Within HSE06-D3(BJ)//r2SCAN+rVV10, the etch step (*N)2(*NH)SiF + HF(g) + H2O(g) → (*N)(*NH)SiF2 + *NH + H2O(g) (HF breaking the Si-N back bond (to *N), with H2O as the proton's relay) on amorphous Si3N4 with 4.3 F and 4.3 NH per nm² (at the Si that starts bonded to F at 1.59, N at 1.69, N at 1.80 and N at 1.84 Å, whose 1.80 Å bond breaks, 1.16 nm² cell) (remark: a ligand bridges two atoms, which the equation doesn't show; its edge-sharing tetrahedra may be unusually reactive; one patch of a glass that a learned potential made; one site of one small amorphous model; the surface is metastable, as it has a lower form) is found to have a computed electronic gap of the thin product slab (surface states included, no gas-phase products present) of 5.12 eV, an E_HOMO of the reacted slab (E_vac = 0, any gas product removed) of -7.04 eV and a vacuum-referenced energy of the slab's lowest unoccupied state after reaction and desorption of any volatile product of -1.92 eV. The etch step (*Si)Si(OH)3 + H2O2(g) → *Si(OH) + Si(OH)4(g) (H2O2 breaking the last Si-Si back bond; once the site has reacted with 2 H2O) on Si(110), with one H on each top Si atom (1.25 nm² cell) was studied in HSE06-D3(BJ)//r2SCAN+rVV10 (remark: its k-points omit Γ, so the gap may be too wide; may include the relief of strain in an etched pit), where its computed electronic gap of the thin product slab (surface states included, no gas-phase products present) equals 2.53 eV, its E_HOMO of the reacted slab (E_vac = 0, any gas product removed) equals -5.50 eV and its vacuum-referenced energy of the slab's lowest unoccupied state after reaction and desorption of any volatile product equals -2.97 eV. Within HSE06-D3(BJ)//r2SCAN+rVV10, the etch step (*NH)SiF(CH3)2 + HF(g) + H2O(g) → *NH2 + H2O(g) + SiF2(CH3)2(g) (HF breaking the last Si-N back bond, with H2O as the proton's relay) on hydroxylated α-cristobalite SiO2(101) (4.9 OH/nm², single silanols) (supercell cross-section 1.63 nm²) is found to have a computed gap between the highest occupied and lowest unoccupied levels of the thin slab before reaction, including surface states of 6.88 eV, an E_HOMO − E_vac of the slab before reaction of -7.90 eV, a pre-reaction lowest unoccupied energy level of the slab with respect to vacuum of -1.02 eV, a computed electronic gap of the thin product slab (surface states included, no gas-phase products present) of 6.97 eV, an E_HOMO of the reacted slab (E_vac = 0, any gas product removed) of -8.25 eV and a vacuum-referenced energy of the slab's lowest unoccupied state after reaction and desorption of any volatile product of -1.28 eV.